DFT results

We ran rev-vdW-DF2 on the dissociation of adsorbed SiH₃Cl into adsorbed SiH₂Cl and H on the Si-terminated C54-TiSi₂(111) surface precovered with 3.7 N(CH₃)₂/nm² (cell cross-section 1.36 nm^2) (remark: not checked against measurements; an adsorbed state may be short-lived; it may split as it lands; the layer rearranges into a higher form than its reference, and a lower one may exist) and found that its ΔE_rxn (species adsorbed separately) is -0.16 eV.

We ran r2SCAN+rVV10 on the reaction Si-N + HCl → Si-Cl + H-N of one molecule with one Si-N bond in glassy Si₄O₅N₂ (for one 1.62 Å Si–N bond chosen for its low-energy transition state, attacked Si coordinated by 4 N, leaving N by 2 Si, Si–N–Si angle 142°) (remark: this method missed its lab check on reaction energies; a learned potential made the glass; the attacked bond doesn't fully break) and found that its ΔEr with respect to the isolated gas molecule and the empty glass host (exothermic if < 0) is -0.95 eV.

We ran r2SCAN+rVV10//rev-vdW-DF2 on the decomposition of the SiF adsorbate to F and Si adatoms on rhodium (100) (remark: not checked against measurements) and found that its ΔE_rxn (species adsorbed separately) is 1.39 eV.

When the reaction N-H* + N-AlMe(OiPr)* → (N)2Al(OiPr)* + CH4 (later ligand exchange; following N-H* + AlMe2(OiPr) → N-AlMe(OiPr)* + CH4; the grafted Al is bonded to one N and two NH2 of the surface) on β-Si₃N₄(0001) slab with 6.0 NH₂ and 6.0 NH surface sites per nm² (slab area 1.50 nm² per cell) is calculated with r2SCAN+rVV10 (remark: not checked against measurements), the E_rxn to the separated products, at the best site found is -0.47 eV.

We ran rev-vdW-DF2//r2SCAN+rVV10 on the etch step (*O)3Si(OH) + HF(g) + NH3(g) → (*O)2SiF(OH) + *OH + NH3(g) (HF breaking the Si-O back bond, with NH3 as the proton's relay) on hydroxylated α-cristobalite SiO₂(101) with 4.9 single silanols per nm² (1.63 nm^2 surface supercell) (remark: not checked against measurements; the product is barely a minimum) and found that its energy of the adsorbed products relative to the separated reactants, before desorption is -0.51 eV.

When the reaction Si-C + H2 → Si-H + H-C of one molecule with one Si-C bond in amorphous SiCN:H with a hydrogen content of 21 at.% (simulation cell Si₄₆N₃₂C₂₆H₂₈) (for one representative 1.9 Å Si–C bond, attacked Si coordinated by 3 N and 1 C, leaving C by 1 H and 3 Si, at 87°, 123° and 136° to the breaking bond) is calculated with r2SCAN+rVV10 (remark: this method missed its lab check on reaction energies; the glass is a bond-switching model; this glass's gap and easiest reactions may be those of defects), the ΔEr with respect to the isolated gas molecule and the empty glass host (exothermic if < 0) is 2.09 eV.

When the etch step (*Si)2(*SiF)SiF → the surface without it + SiF2(g) (SiF2 leaving, with its neighbour's F; doped with As; As in place of a subsurface Si, two bonds from the site) on Si(100)-(2×1), with one F on each dimer atom (1.18 nm² cell) is calculated with RPBE//r2SCAN+rVV10 (remark: r2SCAN+rVV10 missed its lab check on desorption; a state is metallic, and so sensitive to the k-mesh; for the first to leave a perfect terrace; for very heavy doping, and the dopant's effect is uncertain by about 0.1 eV), the ΔEr (final state: separated products) is 3.14 eV.

When CH₂NH* → CH₂* + NH* on the Si-terminated HfSi(210) surface (b < c < a) is calculated with rev-vdW-DF2 (remark: not checked against measurements), the ΔE_rxn (species adsorbed separately) is -1.08 eV.

We ran optB88-vdW//rev-vdW-DF2 on the reaction Al(CH3)I2* → Al(CH3)I* + I* on Al/Cu-terminated η2-CuAl(001) (axes b < c < a) (remark: this method puts whole depositions too far uphill) and found that its ΔE_rxn (species adsorbed separately) is 0.10 eV.

When the reaction CH3* + H* → CH4(g) (recombinative desorption) at two top atoms that face each other across a trough (Ge-CH3 and Ge-H) on H-covered Si(110) surface, apart from the reacting sites (periodic surface cell, 1.25 nm²) is calculated with RPBE//r2SCAN+rVV10 (remark: not checked against measurements; a state with two lone dangling bonds may have a lower, spin-polarized form), the energy of reaction to the separated products is 0.75 eV, the E_rxn, adsorbed final state, no desorption is 0.81 eV and the desorption energy of the gaseous product is -0.05 eV.

We ran HSE06-D3(BJ)//r2SCAN+rVV10 on the etch step (*Ge)GeF3 + Cl2(g) → *GeCl + GeClF3(g) (Cl2 breaking the last Ge-Ge back bond; once the site has reacted with 2 F2) on Ge(110) with every top Ge atom bearing a single F (1.36 nm^2 surface supercell) (remark: not checked against measurements) and found that its ΔEr from isolated reactants to desorbed products is -2.80 eV.

When the reaction Hf(CH3O)(MeCp)2(NH)* + H* → Hf(MeCp)2(NH)* + CH3OH* on Hf/N-terminated HfN(100) is calculated with RPBE//rev-vdW-DF2 (remark: this method puts whole depositions too far uphill; an adsorbate's ring lies on the surface, and has nearly left its metal), the ΔE_rxn (species adsorbed separately) is 1.16 eV.

We ran RPBE//r2SCAN+rVV10 on the etch step *IrF5 + *F → IrF6(g) (the Ir is an adatom, and takes F from the terrace) on F-covered Ir(111) (8.8 F atoms per nm² on the terrace) (1.02 nm^2 surface supercell) (remark: not checked against measurements; the open-shell product is less sure) and found that its net reaction energy after product desorption is 0.27 eV and its E_des of the product from its lowest-energy adsorbed state found is 0.32 eV.

When the reaction Et* + H* → C2H6 (ligand's removal by adsorbed hydrogen; following C2H6 → Et* + H*) on uncovered Cu(111) surface (periodic surface cell, 0.88 nm²) is calculated with RPBE//r2SCAN+rVV10 (remark: not checked against measurements), the energy of reaction to the separated products is -1.57 eV, the E_rxn, adsorbed final state, no desorption is -1.36 eV and the desorption energy of the gaseous product is -0.20 eV.

We ran optB88-vdW//rev-vdW-DF2 on the reaction SiH2I2* → SiHI2* + H* on Si-terminated NiSi2(111) precovered with 5.2 CH2CHCH2 per nm² (1.15 nm² cell) (remark: not checked against measurements; the surface itself rearranges; the layer rearranges into a higher form than its reference, and a lower one may exist; the layer has a lower arrangement that the search missed; the search may have missed a lower arrangement of the layer) and found that its ΔE_rxn (species adsorbed separately) is 0.20 eV.

We ran r2SCAN+rVV10//rev-vdW-DF2 on the NiSi(010) surface step CH₃C(CH₃)NCH(ad) → CH₃C(CH₂)NCH(ad) + H(ad) (Ni/Si-terminated, cell edges b < a < c) (remark: not checked against measurements) and found that its ΔE_rxn (species adsorbed separately) is -0.41 eV.

When the etch step SF4(g) → F (on 1 Ni) + SF3 (on 2 Ni and 1 O), with the surface's Ni-O parted (SF4 breaking its S-F bond) on bare NiO(100) (1.38 nm² cell) is calculated with r2SCAN+rVV10 (remark: not checked against measurements; no Hubbard U), the reaction energy with the separated reactants as the zero of energy is -0.76 eV.

We ran optB88-vdW//rev-vdW-DF2 on the reaction Al(CH₃)F₂* → AlF₂* + CH₃* on Al-terminated D0₂₃-ZrAl₃(110) (remark: this method puts whole depositions too far uphill) and found that its ΔE_rxn (species adsorbed separately) is 0.52 eV.

When the reaction Sn-O + HF → Sn-F + H-O of one molecule with one Sn-O bond in glassy ZnSnO₃ (at one typical 2.04 Å bond of the attacked SnO6 unit, leaving O shared by 2 Sn and 1 Zn, its other bonds at 127° and 128° to this one) is calculated with rev-vdW-DF2 on r2SCAN+rVV10 geometries (remark: the same calculation in r2SCAN+rVV10 missed its lab check on reaction energies; a learned potential made the glass; other bonds change too; the search is unsure in glasses with a metal; the molecule falls apart with no barrier; the attacked bond doesn't fully break; includes a lasting rearrangement of the glass), the ΔEr with respect to the isolated gas molecule and the empty glass host (exothermic if < 0) is 0.09 eV.

When the reaction O-H* + O-TaCl4* → (O)2TaCl3* + HCl (later ligand exchange; following O-H* + TaCl5 → O-TaCl4* + HCl; the grafted Ta is bonded to one O of the surface; one surface proton has also moved) on amorphous Ta₂O₅ with 4.7 OH/nm² (periodic surface cell, 1.27 nm²) is calculated with RPBE//r2SCAN+rVV10 (remark: not checked against measurements; may be largely strain; one patch of a glass that a learned potential made), the energy of reaction to the separated products is 0.50 eV and the E_rxn, adsorbed final state, no desorption is 0.50 eV.

When C₂H₅ abstraction from adsorbed Al(C2H5)2(Cp), giving Al(C2H5)(Cp)* + C₂H₅*, on Al/Ru-terminated RuAl(110) is calculated with RPBE//rev-vdW-DF2 (remark: this method puts whole depositions too far uphill; an adsorbate's ring lies on the surface, and has nearly left its metal), the ΔE_rxn (species adsorbed separately) is -0.36 eV.

When the reaction MoCp2* → Mo(cyclo[CCHCHCHCH])(Cp)* + H* on Mo/Si-terminated tetragonal MoSi2(110) is calculated with r2SCAN+rVV10//rev-vdW-DF2 (remark: this method puts whole depositions too far uphill; an adsorbate's ring lies on the surface, and has nearly left its metal), the ΔE_rxn (species adsorbed separately) is -0.21 eV.

We ran optB88-vdW//rev-vdW-DF2 on the reaction PF2* → PF* + F* on Co/Si-terminated CoSi2(110) (remark: not checked against measurements) and found that its ΔE_rxn (species adsorbed separately) is -0.57 eV.

We ran optB88-vdW//rev-vdW-DF2 on the dissociation of adsorbed CH₃CH₂OH into CH₃CH₂O* and H* on Ru(0001) bearing 1.3 2,4-dimethylpentadienyl per nm² (1.59 nm² cell, dmpd: 2,4-dimethylpentadienyl) (remark: not checked against measurements) and found that its ΔE_rxn (species adsorbed separately) is -0.63 eV.

We ran r2SCAN+rVV10//rev-vdW-DF2 on the reaction Co(Me-amd)2* + H* → Co(Me-amd)* + HMe-amd* on Co(0001) (HMe-amd: N,N'-dimethylacetamidine, Me-amd: N,N'-dimethylacetamidinate) (remark: this method puts whole depositions too far uphill; its magnetic state may differ from rev-vdW-DF2's) and found that its ΔE_rxn (species adsorbed separately) is 0.25 eV.

We ran r2SCAN+rVV10//rev-vdW-DF2 on CF₂(ads) → CF(ads) + F(ads) on the Pt(111) surface (remark: not checked against measurements) and found that its ΔE_rxn (species adsorbed separately) is -0.07 eV.

When the splitting of surface-bound CH₃CH₂OH into surface-bound CH₃CHOH and H on the molybdenum (110) surface already carrying 2.3 ethylcyclopentadienyl ligands per square nanometer (cell cross-section 1.75 nm^2) is calculated with optB88-vdW//rev-vdW-DF2 (remark: not checked against measurements), the ΔE_rxn (species adsorbed separately) is -0.54 eV.

We ran r2SCAN+rVV10//rev-vdW-DF2 on the elementary step Ir(CH₂CCH₂)* → CH₂CCH₂* + Ir* on an Si-terminated IrSi(011) slab (lattice setting b < a < c) carrying 16.5 preadsorbed Si per nm² (cell cross-section 1.57 nm^2) (remark: this method puts whole depositions too far uphill; the surface itself rearranges) and found that its ΔE_rxn (species adsorbed separately) is -1.31 eV.

We ran RPBE//rev-vdW-DF2 on the dissociation of adsorbed Si₃H₈ to adsorbed SiH₃SiHSiH₃ and H on Sc/Si-terminated ScSi(010) (unit cell with c < a < b) (remark: not checked against measurements) and found that its ΔE_rxn (species adsorbed separately) is -0.34 eV.

When CH₃CH(CH₃)NH₂* → CH₃CH(CH₂)NH₂* + H* on the Al-terminated NiAl(100) surface is calculated with rev-vdW-DF2 (remark: not checked against measurements), the ΔE_rxn (species adsorbed separately) is -0.78 eV.

We ran r2SCAN on r2SCAN+rVV10 geometries on the reaction In-O + HCl → In-Cl + H-O of one molecule with one In-O bond in amorphous In2O3 (at one 2.33 Å bond picked for a low transition state, with the attacked In bonded to 6 O, and the leaving O to 4 In at angles of 105°, 120° and 134° to the bond) (remark: the same calculation in r2SCAN+rVV10 missed its lab check on reaction energies; a learned potential made the glass; other bonds change too; the search is unsure in glasses with a metal; the molecule falls apart with no barrier; includes a lasting rearrangement of the glass) and found that its ΔEr with respect to the isolated gas molecule and the empty glass host (exothermic if < 0) is 0.28 eV.

We ran rev-vdW-DF2 on the reaction Al(C2H5)(dmap)* → Al(C2H5)* + dmap* on Al/Cu-terminated θ-CuAl2(101) (dmap: 1-dimethylamino-2-propoxide) (remark: this method puts whole depositions too far uphill) and found that its ΔE_rxn (species adsorbed separately) is 0.45 eV.